DFT results

formula; space group; case; functional; remark; isotropic hyperfine coupling constant of ¹⁷⁷Hf [MHz]; ¹⁷⁷Hf anisotropic hyperfine parameter b (A∥ = a + 2b) [MHz]
monoclinic HfO2; P21/c; Y on Hf's site next to interstitial Li, charge -1, spin 1/2, about C1 symmetry, nucleus: Hf with 7 O at 2.05 to 2.23 Å, 3.31 Å from the atom with the most spin; PBEsol on HSE06 geometries; "hardly checked against measurements for such a metal; this charge is never the stable one; the orbital term is left out, and may be large; the isotropic part lacks core polarization"; 17.0; -1.08